Simulation summary

| formula | case | theory | remark | result |
|---|---|---|---|---|
| bare W(110) | reaction [C6H6N]* + AlCl3 → Cl* + [C6H6N]AlCl2* at a full inhibitor layer of aniline (bound by aniline → C6H6N* + ½ H2; 2.7 per nm²), 1.48 nm² cell, gas at 10 Pa | transition-state theory on optB88-vdW//r²SCAN+rVV10 | not checked against measurements; with estimated vibrations | Arrhenius activation energy of the reaction from the adsorbed state (250 °C) 1.33 eV; log10 of the rate constant of the reaction from the adsorbed state in s⁻¹ (250 °C) 0.3; log10 of the reverse rate constant in s⁻¹ (250 °C) 4.5; log10 of the forward rate per site in s⁻¹, ignoring the reverse reaction (250 °C) 0.3 |
| amorphous WO3 with 4.1 OH per nm² (a model of tungsten's native oxide) | reaction Mo(cht)(CO)3 → C10H7MoO3* + H* (by C-H scission; Mo(cht)(CO)3 = tricarbonyl(cycloheptatriene)molybdenum), 1.46 nm² cell | optB88-vdW//r²SCAN+rVV10 | r2SCAN+rVV10 missed its lab check on barriers; a higher saddle may lie on the way; an unconfirmed saddle; one patch of a glass that a learned potential made | activation barrier (from the adsorbed state) 2.19 eV; transition-state energy (relative to the separated reactants) 1.14 eV |
| clean rhodium (111) surface | reaction Ru(tmm)(CO)3 → C7H5O3Ru* + H* (by C-H scission; Ru(tmm)(CO)3 = tricarbonyl(trimethylenemethane)ruthenium), 0.99 nm² cell | r²SCAN+rVV10 | other bonds change too; r2SCAN+rVV10's magnetism here may be an artefact | Bader charge of the reacting C atom at the transition state -0.22 e; Bader charge of the reacting H atom at the transition state 0.01 e |
| bare Ru(0001) | reaction [C6H6N]* + HfCp2Me2 → Me* + [C6H6N]Hf(C5H5)2Me* (HfCp2Me2 = bis(cyclopentadienyl)dimethylhafnium) at a full inhibitor layer of aniline (bound by aniline → C6H6N* + ½ H2; 1.9 per nm²), 1.57 nm² cell | optB88-vdW//r²SCAN+rVV10 | not checked against measurements | reaction energy (from the separated reactants to the adsorbed products) -1.43 eV |
| aminated monoclinic HfO2(001) with 3.8 × 10¹⁴ cm⁻² bridging NH2 and 3.8 × 10¹⁴ cm⁻² bridging OH | reaction O-H* + HfCl4 → O-HfCl3* + HCl at a full inhibitor layer of butanethiol (bound by BuSH + NH2* → C4H9S* + NH3; 3.8 per nm²), less one molecule per cell,, 1.06 nm² cell, gas at 10 Pa | transition-state theory on ωB97M-V//r²SCAN+rVV10 | not checked against measurements; no saddle was found; the products lie above the transition state; the slab has a lower form; with estimated vibrations | log10 of the net rate per site in s⁻¹, ignoring competing reactions (150 °C) -7.2; log10 of the net rate per site in s⁻¹, ignoring competing reactions (250 °C) -2.6; log10 of the net rate per site in s⁻¹, ignoring competing reactions (350 °C) 0.5 |
| clean TiN(100) | HfCl4 adsorbed on a full inhibitor layer of aniline (bound by aniline → C6H6N* + ½ H2; 4.5 per nm²), less one molecule per cell,, 1.78 nm² cell, gas at 10 Pa | transition-state theory on optB88-vdW//r²SCAN+rVV10 | not checked against measurements; with estimated vibrations | log10 of the equilibrium fractional coverage by the intact molecule, ignoring reactions (250 °C) -7.4 |
| amorphous SiO2 with 4.1 OH per nm² | reaction [C4H10O2Si]H* + Ru(EtCp)2 → [C4H10O2Si]Ru(EtCp)* + EtCpH (Ru(EtCp)2 = bis(ethylcyclopentadienyl)ruthenium) at a full inhibitor layer of butyltrihydroxysilane (bound by Si(nBu)(OH)3 + H* → SiC4H11O2* + H2O; 2.8 per nm²), 1.45 nm² cell, gas at 10 Pa | transition-state theory on optB88-vdW//r²SCAN+rVV10 | not checked against measurements; one patch of a glass that a learned potential made; the slab has a lower form; with estimated vibrations | log10 of the rate constant of desorption of the gaseous product in s⁻¹ (250 °C) 5.0; log10 of the reaction probability per collision (250 °C) -14.7 |
| (OH + H)/Si(100)-(2×1) (1 OH and 1 H per dimer, all OH on the same side of the row) | reaction O-H* + MoCl5 → O-MoCl4* + HCl at a full inhibitor layer of (dimethylamino)trimethylsilane (bound by SiMe3(NMe2) + H* → SiC3H9* + C2H7N; 3.4 per nm²), less one molecule per cell,, 1.18 nm² cell | HSE06-D3(BJ)//r²SCAN+rVV10 | not checked against measurements; its electronic state is in doubt | transition-state energy (relative to the separated reactants) 0.31 eV; shift of the transition-state energy by the inhibitor (inhibited less uninhibited surface, each at its best site) 1.36 eV |
| Ru(0001) surface covered by disordered RuO2 with 3.8 OH/nm² (Ru native-oxide model) | tetrakis(dimethylamido)hafnium adsorbed on a full inhibitor layer of acetylacetone (enol) (bound by Hacac + OH* → C5H7O2* + H2O; 2.5 per nm²), less one molecule per cell,, 1.57 nm² cell | r²SCAN+rVV10 | one patch of a glass that a learned potential made | shortest distance from the molecule's N to the surface's H 1.97 Å; height of the precursor's Hf above the undisturbed layer's top heavy atom -0.5 Å; net Bader charge of the adsorbed molecule 0.11 e |
| Cu2O(100) with 5.6 bridging OH per nm² (a model of copper's native oxide) | reaction O-[C4H12NSi]* + HfCl4 → O-HfCl3* + [C4H12NSi]Cl at a full inhibitor layer of bis(dimethylamino)dimethylsilane (bound by SiMe2(NMe2)2 + H* → SiC4H12N* + C2H7N; 1.4 per nm²), less one molecule per cell,, 1.43 nm² cell | r²SCAN+rVV10 | - | reacting Si-Cl distance at the transition state 2.63 Å; reacting Hf-O distance at the transition state 2.11 Å; reacting Si-O distance at the transition state 2.05 Å; reacting Hf-Cl distance at the transition state 2.41 Å |
| amorphous Si3N4 with 4.3×10¹⁴ cm⁻² NH2 and 4.3×10¹⁴ cm⁻² NH | reaction N-H* + MoCp2H2 → N-MoH2(C5H5)* + CpH (MoCp2H2 = bis(cyclopentadienyl)dihydridomolybdenum) at a full inhibitor layer of acetic acid (bound by AcOH + NH2* → C2H3O2* + NH3; 4.3 per nm²), less one molecule per cell,, 1.16 nm² cell | optB88-vdW//r²SCAN+rVV10 | not checked against measurements; its edge-sharing tetrahedra may be unusually reactive; one patch of a glass that a learned potential made; the slab has a lower form | transition-state energy (relative to the separated reactants) 2.43 eV; activation barrier (from the adsorbed state) 3.47 eV; shift of the transition-state energy by the inhibitor (inhibited less uninhibited surface, each at its best site) 1.31 eV; reaction energy (from the separated reactants to the adsorbed products) 1.65 eV; reaction energy (from the separated reactants to the separated products) 2.09 eV |
| clean molybdenum (110) surface | reaction Mo(CO)6 → Mo(CO)5* + CO* at a full inhibitor layer of butyltrihydroxysilane (bound by Si(nBu)(OH)3 → SiC4H11O3* + ½ H2; 5.2 per nm²), less one molecule per cell,, 1.54 nm² cell | rev-vdW-DF2//r²SCAN+rVV10 | not checked against measurements; from a constrained structure, not a true saddle; the reference layer relaxed to a lower form | transition-state energy (relative to the separated reactants) 4.23 eV; activation barrier (from the adsorbed state) 4.61 eV; shift of the transition-state energy by the inhibitor (inhibited less uninhibited surface, each at its best site) 8.85 eV |
| clean copper (111) surface | HfCl4 adsorbed on a full inhibitor layer of isopropanol (bound by iPrOH → C3H7O* + ½ H2; 3.4 per nm²), 1.48 nm² cell | r²SCAN+rVV10 | not checked against measurements; the adsorbed precursor has a lower state, perhaps behind a barrier | molecular adsorption energy (negative if bound) -0.45 eV |
| amorphous Ta2O5 with adsorbed O-Ru(EtCp)* (OH density 4.7 per nm²) from the reaction of Ru(EtCp)(dmpd) with O-H* that releases dimethylpentadiene (Hdmpd) | reaction Ru(EtCp)* + H2 → RuH(EtCp)* + H* (with that H on an atom that held the fragment), 1.27 nm² cell | ωB97M-V//r²SCAN+rVV10 | not checked against measurements; a bond of the adsorbed molecule is much longer than in the gas; one patch of a glass that a learned potential made; the precursor's own reaction is doubtful; the slab has a lower form | activation barrier (from the adsorbed state) 1.32 eV |
| clean (001) surface of C54-type TiSi2 | reaction [C2H5O]* + Hf(NMe2)4 → NMe2* + [C2H5O]Hf(NMe2)3 (Hf(NMe2)4 = tetrakis(dimethylamido)hafnium) at a full inhibitor layer of ethanol (bound by EtOH → C2H5O* + H*; 5.1 per nm²), 1.57 nm² cell, gas at 10 Pa | transition-state theory on optB88-vdW//r²SCAN+rVV10 | not checked against measurements; a surface atom is drawn up, over an unknown barrier; from a constrained structure, not a true saddle; includes a rearrangement of the surface; the slab has a lower form; the top may be a constrained point on the way into the layer; with estimated vibrations | Arrhenius activation energy of the reaction from the adsorbed state (250 °C) 0.77 eV; log10 of the rate constant of the reaction from the adsorbed state in s⁻¹ (250 °C) 0.7; log10 of the reaction probability per collision (250 °C) -12.0 |
| wurtzite ZnO(0001) surface hydroxylated with 5.6 OH/nm² at bridging sites | reaction Ru(tmm)(CO)3 → Ru(tmm)(CO)2* + CO (Ru(tmm)(CO)3 = tricarbonyl(trimethylenemethane)ruthenium) at a full inhibitor layer of (dimethylamino)trimethylsilane (bound by SiMe3(NMe2) + H* → SiC3H9* + C2H7N; 2.8 per nm²), 1.44 nm² cell, gas at 10 Pa | transition-state theory on r²SCAN+rVV10 | not checked against measurements; a structure isn't fully relaxed; from a constrained structure, not a true saddle; the final products' energy is unknown; the polar slab has an unscreened field; with estimated vibrations | log10 of the net rate per site in s⁻¹, ignoring competing reactions (150 °C) -36.3; log10 of the net rate per site in s⁻¹, ignoring competing reactions (250 °C) -29.6; log10 of the net rate per site in s⁻¹, ignoring competing reactions (350 °C) -25.0 |